Calculated properties

We ran LAK on r2SCAN geometries on a Zn atom (bonded to 4 O; 2.54 Å from the defect) at interstitial H (charge -1; as a hydroxyl; nearest metals Zn at 2.2 Å, Zn at 2.4 Å, Zn at 2.5 Å, In at 2.7 Å and In at 2.7 Å) in amorphous In-Zn oxide (In:Zn = 1:2) (remark: such values missed their lab check; a learned potential made the glass; metals trap two of the electrons, and in HSE06 such forms are almost never as stable as charge +1; includes a lasting rearrangement of the glass) and found that its ⁶⁷Zn quadrupolar coupling constant C_Q is 17.8 MHz.